Calculated properties

Q: What does LC-ωPBE give for Zn<sub>3</sub>ZrTi<sub>2</sub>N<sub>6</sub> (space group No. 157) (remark: doubtful: it includes the strain energy of another functional's geometry)?
A: The mixing enthalpy with respect to P3m1 ZnZrN<sub>2</sub> and P3m1 ZnTiN<sub>2</sub> is 12.25 meV/atom.